First-principles data

Formula	Case	Method	Remark	Lattice thermal conductivity at 300 K (1e17 defects/cm³) [W/(m K)]	Lattice thermal conductivity at 300 K (1e18 defects/cm³) [W/(m K)]	Lattice thermal conductivity at 300 K (1e19 defects/cm³) [W/(m K)]	Lattice thermal conductivity at 300 K (1e20 defects/cm³) [W/(m K)]
4H-carborundum	Fe<sub>i</sub> defect, 4H polytype, neutral, 2 unpaired electrons, averaged over directions	HSE06 (partly with r2SCAN force constants) + T-matrix and Boltzmann transport	the same calculation in r2SCAN missed its lab check; leaves out scattering by the defect's spin or reorientation; from a small supercell, whose images affect the defect strongly	468	442	326	151